Computed values

Compound & Space group & System & Functional & Remark & Result \\
\hline
Ba2MnVSb4 & I-4m2, no. 119 & - & GGA-PBEsol & not the ground state & net spin moment 0.5 Bohr magnetons per atom \\
WC-type MoP & - & biaxially strained by -2.4% in the (0001) plane, cell otherwise fixed & GGA-PBE & - & avg. NN distance rNN 2.426 Å; shortest center-to-vertex distance in the P coordination polyhedron 2.426 Å; first-shell P bond distance (max.) 2.426 Å \\
Mg4IBr7 & Cm & - & AM05 & - & heat of formation -1.5 eV per atom \\
rutile HfO2 & P42/mnm & -0.8% biaxial strain in the (001) plane & LDA & - & me* 0.74 m0 \\
MnTaO2Se2 & Cmmm & - & GGA-PBEsol & - & volume 16 Å³/atom \\
GaAl3O6 & R-3, no. 148 & - & MACE-MPA-0+D3(BJ) (machine-learned potential) & - & heat of formation -3.0 eV per atom \\
In3GaTe4 & - & 2D sheet & GGA-PBEsol & doubtful & E_vac − E_VBM 5.5 eV \\
SnSi2C3 & P3m1, no. 156 & - & SevenNet-l3i5 (machine-learned potential) & - & K0 149 GPa \\